When CoPt$_3$O$_6$ (cobalt platinum oxide) in #65 is calculated with r2SCAN meta-GGA, the heat of formation is -0.76 eV atom⁻¹.